Computed values

With r2SCAN+rVV10, we obtain for Al,Ti-codoped polar orthorhombic (Pca2_1) Hf₀.₅Zr₀.₅O₂ with Al on 12.5% and Ti on 6.25% of the cation sites and compensating vacancies on 3.12% of the O sites (unstressed, one Hf₁₃Zr₁₃Al₄Ti₂O₆₂ SQS, +P to −P along the lowest unconstrained path located, 32 f.u. switched) (remark: not checked against measurements; a more distorted form of the stress-free polar phase is lower) an energy barrier for polarization reversal of 11.2 meV per formula unit.

Calculations on wurtzite Al₀.₇₅Sc₀.₂₅N containing 16.7 at.% lanthanum relative to total cations (+2% biaxially strained (0001) film, disorder represented by a single Al₂₈Sc₁₂La₈N₄₈ SQS, concerted polarization flip through the flat-layered hexagonal structure) with HSE06 on r2SCAN+rVV10 geometries (remark: not checked against measurements) yield an energy barrier for polarization reversal of 221.1 meV per formula unit.

Calculations on polar orthorhombic (Pca21) Hf0.5Zr0.5O2 with Gd on 12.5% of the cation sites and Nb on 12.5% of the cation sites (stress-free, one quasi-random Hf12Zr12Gd4Nb4O64 cell, lowest unconstrained path found for polarization reversal in 32 formula units) with HSE06 on r2SCAN+rVV10 geometries (remark: not checked against measurements) yield an energy barrier for polarization reversal of 5.4 meV per formula unit.

Calculations on germanium-doped ZrO₂ in the polar Pca2_1 phase, Ge on 6.25% of cation sites (ε = -1% (biaxial), (111) film, Zr₃₀Ge₂O₆₄ SQS supercell, uniform P reversal along the tetragonal-mediated path) with DFT-LDA (remark: not checked against measurements) yield an energy barrier for polarization reversal of 13.7 meV per formula unit, an energy difference between the reversed and initial states at fixed dopant positions of 3.1 meV per formula unit and a c-axis spontaneous polarization, half the polarization change on switching of 49.9 μC/cm2.

Calculations on Gd,Sc-codoped polar orthorhombic (Pca2_1) HfO₂ with Gd on 6.25% and Sc on 6.25% of the cation sites and compensating vacancies on 3.12% of the O sites (zero stress, one Hf₂₈Gd₂Sc₂O₆₂ SQS supercell, coherent switching, oxygen moving across the cation planes, Pbcm pathway) with DFT (PBEsol) (remark: not checked against measurements) yield an energy barrier for polarization reversal of 160.5 meV per formula unit, an energy difference between the reversed and initial states at fixed dopant positions of -1.3 meV per formula unit and a c-axis spontaneous polarization, half the polarization change on switching of 69.2 μC/cm2.

With DFT-LDA, we obtain for In,Ta-codoped polar orthorhombic HfO₂ (Pca2₁) with 6.25% In and 6.25% Ta on the cation sites (zero stress, one Hf₂₈In₂Ta₂O₆₄ SQS supercell, coherent switching, oxygen moving across the cation planes, Pbcm pathway) (remark: not checked against measurements) an energy barrier for polarization reversal of 160.0 meV per formula unit, an energy difference between the reversed and initial states at fixed dopant positions of 0.6 meV per formula unit and a c-axis spontaneous polarization, half the polarization change on switching of 67.7 μC/cm2.

Calculations on silicon-doped HfO₂ in the polar Pca2_1 phase, Si on 6.25% of cation sites ((001) epitaxial film, biaxial strain of +1%, alloy modelled by one Hf₃₀Si₂O₆₄ SQS, spatially uniform switching by oxygen transit through the metal planes, via Pbcm) with r2SCAN+rVV10 (remark: not checked against measurements; the polar phase is strongly distorted) yield an energy barrier for polarization reversal of 206.7 meV per formula unit, an energy difference between the reversed and initial states at fixed dopant positions of 1.2 meV per formula unit and a c-axis spontaneous polarization, half the polarization change on switching of 84.3 μC/cm2.

With r2SCAN meta-GGA, we obtain for wurtzite GaN containing 41.7 at.% scandium relative to total cations (+2% biaxially strained (0001) film, disorder represented by a single Ga₂₈Sc₂₀N₄₈ SQS, concerted polarization flip through the flat-layered hexagonal structure) (remark: not checked against measurements) an energy barrier for polarization reversal of 167.7 meV per formula unit and an energy difference between the reversed and initial states at fixed dopant positions of -1.3 meV per formula unit.